vdW-DF2 predicts that SiH4 on TiN(111) with the next N layer replaced by a full layer of O (adsorbed as the whole molecule, 1.08 per square nanometre) (remark: not checked against measurements; an idealized termination) has an adsorption energy (negative if bound) of -0.21 eV.
vdW-DF2 predicts that AlMe2(OiPr) adsorbed on bare Ni(111) (adsorbed as the whole molecule, 1.20 per square nanometre) (remark: the same calculation in r2SCAN+rVV10 missed its lab check; counts from the monomer, though the vapour can be largely dimers; at best metastable, as a reacted form is lower in r2SCAN+rVV10) has an adsorption energy (negative if bound) of -0.64 eV.
RPA+rSE@PBEsol//r2SCAN+rVV10 predicts that atomic O adsorbed on bare monoclinic HfO2(-111) (coverage 0.76 per nm²) (remark: not checked against measurements) has an adsorption energy (negative if bound) of -2.60 eV.
rev-vdW-DF2 gives N2H4 on the (110) surface of molybdenum precovered with 2.7 CH2CHCH2 species per nm² (supercell area of 1.12 nm²) (remark: this method missed its lab check on clean surfaces) an adsorption energy E_ads (negative = bound) of -1.10 eV and a ΔΔE_ads vs. clean surface (positive = weaker binding) of 0.64 eV.
RPBE-D3//r2SCAN+rVV10 gives atomic H adsorbed on fluorinated α-Al2O3(0001), with 5.1 terminal F and 5.1 bridging F per nm² (adsorbate surface density 0.73 × 10¹⁸ m⁻²) (remark: not checked against measurements) an adsorption energy (negative if bound) of -0.05 eV and a binding energy relative to ½ H2 (negative = more stable than ½ H2) of 2.24 eV.
r2SCAN+rVV10//rev-vdW-DF2 gives SiH3Cl adsorbed on Si-terminated t-MoSi2(112) (remark: the same calculation in rev-vdW-DF2 missed its lab check) an adsorption energy E_ads (negative = bound) of -0.35 eV and a formation energy referenced to gas-phase SiH4, HCl and H2 of -1.14 eV.
RPBE//rev-vdW-DF2 predicts that RhCl(CO)2 on O/Rh(111) at an O precoverage of 9.9 atoms/nm² (supercell area of 1.01 nm²) (remark: the same calculation in rev-vdW-DF2 missed its lab check on clean surfaces; the layer rearranges into a higher form than its reference, and a lower one may exist; the search may have missed a lower arrangement of the layer) has an adsorption energy E_ads (negative = bound) of -0.43 eV and a ΔΔE_ads vs. clean surface (positive = weaker binding) of 1.49 eV.
RPA+rSE@PBEsol//r2SCAN+rVV10 predicts that SiMe3Cl adsorbed on α-cristobalite SiO2(101) with 4.9 F per nm² (coverage 0.61 per nm², intact) (remark: not checked against measurements) has an adsorption energy (negative if bound) of -0.40 eV.
RPBE//rev-vdW-DF2 predicts that atomic I adsorbed on Al/Ni-terminated NiAl(110) precovered with 4.3 I per nm² (supercell area of 0.94 nm²) (remark: the same calculation in rev-vdW-DF2 missed its lab check on clean surfaces) has an adsorption energy E_ads (negative = bound) of -1.53 eV and a ΔΔE_ads vs. clean surface (positive = weaker binding) of 0.61 eV.
RPBE-D3//r2SCAN+rVV10 predicts that SiHCl3 adsorbed on Si(111), with one CH3 on each top Si atom (coverage 0.87 per nm², intact) (remark: not checked against measurements) has an adsorption energy (negative if bound) of -0.28 eV.
RPBE//rev-vdW-DF2 gives WF6 adsorbed on Si-terminated t-WSi2(112) (remark: the same calculation in rev-vdW-DF2 missed its lab check) an adsorption energy E_ads (negative = bound) of -0.26 eV and an E_f [reference phases: W(s), HF(g), H2(g)] of -2.75 eV.
rev-vdW-DF2 predicts that Hf(MeCp)2Me(OMe) adsorbed on bare Co(0001) (adsorbed as the whole molecule, 0.68 per square nanometre) (remark: the same calculation in r2SCAN+rVV10 missed its lab check; at best metastable, as a reacted form is lower in r2SCAN+rVV10) has an adsorption energy (negative if bound) of -1.26 eV.
r2SCAN+rVV10 predicts that Zr(NMe2)4 adsorbed on Si0.5Ge0.5(100), with OH on each dimer's Si and H on its Ge, on alternate sides of the row (adsorbed as the whole molecule, 0.82 per square nanometre) (remark: not checked against measurements; one random arrangement of the alloy; at best metastable, as a reacted form is lower in r2SCAN+rVV10) has an adsorption energy (negative if bound) of -1.25 eV.
RPBE-D3//r2SCAN+rVV10 predicts that atomic F adsorbed on fluorinated monoclinic ZrO2(-111), with 18.0 F per nm² (coverage 0.75 per nm²) (remark: not checked against measurements; the surface is metastable, as it has a lower form; a bond of the surface opens) has an adsorption energy (negative if bound) of -2.50 eV and a binding energy relative to ½ F2 (negative = more stable than ½ F2) of -1.52 eV.
rev-vdW-DF2 gives AlH(CH3)Cl adsorbed on Al/Ir-terminated IrAl(110) (remark: this method missed its lab check; a bond is so stretched that an adsorbate may be little more than its pieces) an adsorption energy E_ads (negative = bound) of -3.05 eV and a formation energy taking Al(s), CH4(g), HCl(g) and H2(g) as the reference states of -3.08 eV.
r2SCAN+rVV10 predicts that In(acac)3 adsorbed on amorphous InGaZnO4 with 6.9 OH per nm² (adsorbed as the whole molecule, 0.43 per square nanometre) (remark: not checked against measurements; partly dissociated, with a bond stretched by over 18%; one small patch, and a learned potential made the glass; the surface is metastable, as it has a lower form; a bond of the surface opens) has an adsorption energy (negative if bound) of -2.04 eV.
optB88-vdW//rev-vdW-DF2 gives SiH2Cl2 adsorbed on the Si-terminated (111) face of CoSi2 after preadsorption of 6.3 CH2CHCH2 species per nm² (supercell area of 1.12 nm²) (remark: the same calculation in rev-vdW-DF2 missed its lab check on clean surfaces; the surface itself rearranges; the search may have missed a lower arrangement of the layer) an adsorption energy E_ads (negative = bound) of -0.57 eV and a ΔΔE_ads vs. clean surface (positive = weaker binding) of -0.13 eV.
rev-vdW-DF2 predicts that V(NMe2)4 adsorbed on bare Cu(111) (adsorbed as the whole molecule, 1.14 per square nanometre) (remark: the same calculation in r2SCAN+rVV10 missed its lab check) has an adsorption energy (negative if bound) of -0.71 eV.
vdW-DF2 gives TMG on clean Ti(0001) (adsorbed as the whole molecule, 0.84 per square nanometre) (remark: the same calculation in r2SCAN+rVV10 missed its lab check; at best metastable, as a reacted form is lower in r2SCAN+rVV10) an adsorption energy (negative if bound) of -1.42 eV.
RPBE-D3//r2SCAN+rVV10 gives H2S adsorbed on fluorinated bixbyite Y2O3(111), with 3.1 bridging F per nm² (coverage 0.52 per nm², intact) (remark: not checked against measurements; at best metastable, as a reacted form is lower in r2SCAN+rVV10) an adsorption energy (negative if bound) of -0.64 eV.
r2SCAN+rVV10 predicts that TiBr4 on Ru(0001) with every fcc hollow filled by H (adsorbed as the whole molecule, 0.99 per square nanometre) (remark: not checked against measurements) has an adsorption energy (negative if bound) of -0.58 eV.
RPBE-D3//r2SCAN+rVV10 gives BuNH2 adsorbed on bare monoclinic WO3(001) (coverage 0.92 per nm², intact) an adsorption energy (negative if bound) of -1.53 eV.
RPBE//rev-vdW-DF2 predicts that AlBr surface species on an Al3Ta(110) slab with aluminum termination (remark: the same calculation in rev-vdW-DF2 missed its lab check; the surface itself rearranges; some starts fell apart, so it may be short-lived) has an adsorption energy E_ads (negative = bound) of -1.14 eV and an E_f [reference phases: Al(s), HBr(g), H2(g)] of -0.83 eV.
r2SCAN+rVV10 gives CoCp2 adsorbed on a free monolayer of h-BN (adsorbed as the whole molecule, 0.74 per square nanometre) (remark: not checked against measurements) an adsorption energy (negative if bound) of -0.45 eV.
optB88-vdW//rev-vdW-DF2 predicts that cyclo[C(CH3)(SiH3)CHCHCHCH] adsorbed on Sc/Si-terminated ScSi(010) (axes c < a < b) (remark: the same calculation in rev-vdW-DF2 missed its lab check; the program warned about an electronic state) has an adsorption energy E_ads (negative = bound) of -2.18 eV and a formation energy referenced to gas-phase CH4, SiH4 and H2 of 4.40 eV.
RPBE//rev-vdW-DF2 predicts that the SiBrCl3 adsorbate on the Si termination of TiSi(210) (axis convention b < c < a) (remark: the same calculation in rev-vdW-DF2 missed its lab check) has an adsorption energy E_ads (negative = bound) of 0.15 eV and a reaction energy of formation from gaseous HCl, SiH4, HBr and H2 of -2.56 eV.
ωB97M-V//r2SCAN+rVV10 predicts that C2H6 on the clean rutile TiO2(110) surface (adsorbed as the whole molecule, 0.87 per square nanometre) (remark: depends on the slab's thickness) has an adsorption energy (negative if bound) of -0.48 eV.
HSE06-D3//r2SCAN+rVV10 predicts that hexafluoroacetylacetone (enol) adsorbed on 4H-SiC(0001), with one H on each top Si atom (coverage 1.02 per nm², intact) (remark: not checked against measurements) has an adsorption energy (negative if bound) of -0.46 eV.
r2SCAN+rVV10 gives TaF5 on a (2×2)-O overlayer at fcc hollows on Ir(111), θ_O = 1/4 ML (adsorbed as the whole molecule, 0.98 per square nanometre) (remark: not checked against measurements; counts from the monomer, though the vapour can be largely dimers; a bond of the surface opens) an adsorption energy (negative if bound) of -1.53 eV.
r2SCAN+rVV10 gives SiMe3Cl adsorbed on bare hexagonal La2O3(0001) (coverage 0.83 per nm², intact) (remark: not checked against measurements; at best metastable, as a reacted form is lower in r2SCAN+rVV10) an adsorption energy (negative if bound) of -0.58 eV.
rev-vdW-DF2 predicts that AlH2I adsorbed on Al-terminated RuAl(100) (remark: this method missed its lab check) has an adsorption energy E_ads (negative = bound) of -2.61 eV and an E_f [reference phases: Al(s), HI(g), H2(g)] of -2.67 eV.
ωB97M-V//r2SCAN+rVV10 gives (3-dimethylaminopropyl)dimethylindium adsorbed on hydroxylated wurtzite ZnO(0001), with 5.6 bridging OH per nm² (adsorbed as the whole molecule, 0.92 per square nanometre) (remark: not checked against measurements; partly dissociated, with a bond stretched by over 18%; the slab has an unscreened polarization field; a bond of the surface opens) an adsorption energy (negative if bound) of -1.95 eV.